formula  case  method  remark  result
third transition state in the aqueous cleavage of the Si-O bond of Si(OSiH3)(OH)2-OSiH3 (a cluster model of SiO2) by HF with H3PO4  3 further explicit waters, etchant at 1 mol/L, its parts already together, associative path; at this point: Si-O breaks  ωB97M-V/SMD//B3LYP-D4  -  Si-O Wiberg bond order (bond to the leaving group) 0.21; intrinsic atomic orbital charge on the central Si 1.94 e; intrinsic atomic orbital charge on the leaving O -0.86 e
OH-terminated amorphous SiO₂ (4.1 OH nm⁻²)  reaction O-[C4H12NSi]* + HfCp(NMe2)3 → O-Hf(C5H5)(NMe2)2* + [C4H12NSi]NMe2 (HfCp(NMe2)3 = (cyclopentadienyl)tris(dimethylamido)hafnium) at a full inhibitor layer of bis(dimethylamino)dimethylsilane (bound by SiMe2(NMe2)2 + H* → SiC4H12N* + C2H7N; 2.1 per nm²), less one molecule per cell,, A = 1.45 nm² per cell  rev-vdW-DF2//r2SCAN+rVV10  not checked against measurements; one patch of a glass that a learned potential made; the reference layer relaxed to a lower form; the slab has a lower form  transition-state energy (relative to the separated reactants) 1.43 eV; activation barrier (from the adsorbed state) 2.23 eV; reaction energy (from the separated reactants to the adsorbed products) -0.08 eV; reaction energy (from the separated reactants to the separated products) -0.37 eV
gaseous SiCpF3⁻  doublet, anion of: (cyclopentadienyl)trifluorosilane  ωB97X-D3(BJ)  the ion is at best metastable  Hirshfeld charge on the Si atom 0.33 e; Hirshfeld charge on the cyclopentadienyl ligand -0.53 e; least positive Hirshfeld charge on one F atom -0.30 e; most positive Hirshfeld charge on one F atom -0.26 e; Hirshfeld spin population on the Si atom 0.56; Hirshfeld spin population on the cyclopentadienyl ligand 0.30
(O₂)_i in amorphous In–Ga–Zn–O (In:Ga:Zn = 3:1:2)  void-adjacent site whose q = 0 configuration is triplet O₂ with neither O metal-bound  HSE06 (relaxed in HSE06)  a learned potential made the glass; not checked against measurements, and a related check on crystals missed; one site in one model; includes a lasting rearrangement of the glass  transition level below conduction band (0/-2) 0.28 eV; transition level below conduction band (-1/-2) 0.62 eV
decomposition of surface-bound BN(CH₃)₂ to surface-bound N(CH₃)₂ and boron adatom on Mo(321)  -  r2SCAN+rVV10//rev-vdW-DF2  the same calculation in rev-vdW-DF2 missed its lab check  activation barrier from the adsorbed reactant 1.22 eV
ZnO(0001) (wurtzite, hydroxylated, 5.6 bridging OH/nm²)  surface O atom (bonded to H and 2 Zn; accepting an H bond from O; 0.2 Å above the adsorbate-free surface's top heavy atom) beside reacted EtSH (split into C2H5S (on Zn) and H (on O)), coverage 0.92 × 10¹⁴ cm⁻²  r2SCAN ΔSCF on r2SCAN+rVV10 geometries  its lab check passed, but had no case like this; the slab has an unscreened polarization field; other products may be lower  final-state (screening) part of the O 1s shift (relative to the substrate's own line) 1.07 eV
initially bare a-HfO₂ with 7.5 HF adsorbed per nm²  removal of one surface atom as H2O(g), surface area of 1.20 nm² per cell  r2SCAN+rVV10  not checked against measurements; a rebuilt layer, which a real surface needn't reach; an upper bound; one patch of a glass that a learned potential made  removal energy (at the easiest site found, with any ligands taken from the surface) 1.33 eV
interstitial H near the interface of monoclinic HfO2(001) on amorphous SiO2  3.2 Å into the amorphous SiO2 from interface 2, bonded to 1 O at charge +1, bonded to 1 Si at charge -1  HSE06  one site in one model  net spin moment (charge state 0) 1 μB; intrinsic atomic orbital (IAO) charge of the H atom (charge state 0) 0.01 e; largest Hirshfeld spin of one atom, on H (charge state 0) 0.87 μB
Rh(acac)(cod) adsorbed on Rh(111) precovered with 10.2 H per nm²  1.57 nm² cell, acac: acetylacetonate, cod: 1,5-cyclooctadiene  optB88-vdW//rev-vdW-DF2  the same calculation in rev-vdW-DF2 missed its lab check on clean surfaces  adsorption energy (negative if bound) -2.42 eV; change in adsorption energy from the clean surface (positive if weaker) 0.32 eV
β-Si₃N₄  Au_{Si}, charge +1, spin 1, about C1 symmetry, nucleus: Au with 4 N at 1.94 to 2.14 Å, part of the defect, 1.94 Å from the atom with the most spin  PBEsol on HSE06 geometries  transition-metal guests' couplings missed their lab check; the orbital term is left out, and may be large  isotropic ¹⁹⁷Au hyperfine coupling a -44.4 MHz; axial ¹⁹⁷Au hyperfine coupling b (A∥ = a + 2b) 6.87 MHz
unpassivated clean AlN(101̄0) surface  neutral Si atom on Al's site, A = 1.23 nm² per surface cell  r2SCAN+rVV10  -  mean length of the Si atom's bonds to the host (in the top atomic layer) 1.78 Å; mean length of the Si atom's bonds to the host (in the second atomic layer) 1.76 Å; mean length of the Si atom's bonds to the host (in the third atomic layer) 1.77 Å; mean length of the Si atom's bonds to the host (in the fourth atomic layer) 1.77 Å; mean length of the Si atom's bonds to the host (in the sixth atomic layer) 1.78 Å
amorphous indium gallium zinc oxide with an atomic ratio of In:Ga:Zn = 2:2:1  O atom (bonded to 2 In and 1 Ga; to 3 In and 1 Ga without the defect; 3.66 Å from the defect) at interstitial H (charge +1; as a hydroxyl; nearest metals In at 2.3 Å, Ga at 2.6 Å, In at 2.6 Å, In at 2.7 Å and Ga at 2.9 Å)  r2SCAN  not checked against measurements; a learned potential made the glass; without the cell's charged background, about 0.2 eV higher per unit of positive charge; with the core hole its sign may differ  initial-state O 1s binding-energy shift (relative to its element's mean in the defect-free film) 0.03 eV; initial-state O 1s binding-energy shift (relative to the same atom without the defect) -0.02 eV